First-principles data

[r2SCAN+D3(BJ)-ATM] FrVTe2 [C2/c], (100) surface, 11.3 Å film (remark: doubtful: it includes the strain energy of another functional's geometry): surface energy = 0.23 J/m²
[r²SCAN] Ta2Al(001) slab [I4_1/amd, No. 141], 6.5 Å film: surface energy = 2.24 J/m²
[r²SCAN] HfMn4As2(100) slab [P4_2/mnm, No. 136], 10.4 Å film (remark: doubtful: it includes the strain energy of another functional's geometry): surface energy = 0.79 J/m²
[PET-OMat-S (machine-learned potential)] TaVRuAl(110) slab [F-43m, No. 216], 8.7 Å film: surface energy = 2.17 J/m²
[r2SCAN+SOC] Rh2Pt3 [I4/mmm], (110) surface, 7.7 Å film (remark: doubtful: it includes the strain energy of another functional's geometry): surface energy = 2.26 J/m²
[HSE] Nb4Ru5Zn(110) slab [P4/mmm, No. 123], 8.9 Å film (remark: doubtful: it includes the strain energy of another functional's geometry): surface energy = 2.14 J/m²
[r2SCAN+D4+SOC] MgZn4Se5(100) slab [I-4, No. 82], 4.5 Å film (remark: doubtful: it includes the strain energy of another functional's geometry): surface energy = 0.69 J/m²
[PET-MAD-S 1.6 (machine-learned potential)] Al2BP2As(11-20) slab [P3m1, No. 156], 3.7 Å film: surface energy = 0.68 J/m²
[HSE] LaCoAl(100) slab [Pbcm, No. 57], 16.7 Å film (remark: doubtful: it includes the strain energy of another functional's geometry): surface energy = 0.66 J/m²
[GGA-PBEsol] hexagonal rhodium monoboride(10-10) slab, 8.7 Å film: surface energy = 2.77 J/m²
[SevenNet-0+D3(BJ) (machine-learned potential)] Ba3ZnN2O(110) slab [P4/mmm, No. 123], 14.4 Å film: surface energy = 0.45 J/m²
[PET-OMat-S (machine-learned potential)] ZrTa2Ir2Ga2(10-11) slab [R-3m, No. 166], 11.1 Å film: surface energy = 1.94 J/m²
[PBEsol+D3(BJ)] GaAlSSe2(010) slab [Cc, No. 9], 23.0 Å film (remark: doubtful: it includes the strain energy of another functional's geometry): surface energy = 0.62 J/m²
[DFT-LDA] AgGa2Al3(010) slab [C2/m, No. 12], 13.0 Å film (remark: doubtful: it includes the strain energy of another functional's geometry): surface energy = 1.02 J/m²
[EAM (force field)] MgTiTa(110) slab [P4/nmm, No. 129], 9.2 Å film: surface energy = 1.17 J/m²
[SOGGA] AgAl7(11-20) slab [R-3m, No. 166], 7.2 Å film (remark: doubtful: it includes the strain energy of another functional's geometry): surface energy = 1.25 J/m²
[r²SCAN] Be6NiZn(11-20) slab [R-3m, No. 166], 3.7 Å film: surface energy = 1.74 J/m²
[r²SCAN] Ca3Sn(0001) slab [P6_3/mmc, No. 194], 5.6 Å film: surface energy = 0.74 J/m²
[PET-OMAD-S (machine-learned potential)] Ag8Al [I4/mmm], (100) surface, 12.8 Å film: surface energy = 1.23 J/m²
[r²SCAN] NaBeP [P4/nmm], (100) surface, 11.2 Å film: surface energy = 0.61 J/m²
[r²SCAN] Mg2LaSnGe [I4mm], (100) surface, 13.2 Å film: surface energy = 1.07 J/m²
[r2SCAN+rVV10] Ni4AgAl5 [P4/mmm], (110) surface, 4.1 Å film: surface energy = 1.80 J/m²
[r²SCAN] Ru5Pt2(010) slab [Immm, No. 71], 5.7 Å film: surface energy = 2.90 J/m²
[r2SCAN-L] VCr2Mn(100) slab [I4/mmm, No. 139], 8.0 Å film (remark: doubtful: it includes the strain energy of another functional's geometry): surface energy = 3.19 J/m²